Simulation summary

Crystal  Symmetry  Case  Theory  Lattice thermal conductivity κL of an individual 100 nm crystallite along the a axis [W/m-K]  Lattice thermal conductivity κL of an individual 100 nm crystallite along the b axis [W/m-K]  Lattice thermal conductivity κL of an individual 100 nm crystallite along the c axis [W/m-K]
LuTa7O19  No. 188  temperature: 300 K  DFT-r2SCAN  1.3  1.3  2.2